Computed values

1. orthorhombic MnTh2N3 (Immm), (103) facet: r2SCAN+rVV10 surface energy per unit area 1.58 J/m²
2. LuGeSe3 (P21/c): r2SCAN+D4 compression modulus 50 GPa
3. trigonal Na5Mo7Si4N18 (P3m1), (0001) facet: r2SCAN meta-GGA surface energy per unit area 0.04 J/m²
4. orthorhombic Si3O3N2 (Ima2), (010) facet: r2SCAN meta-GGA surface energy per unit area 2.17 J/m²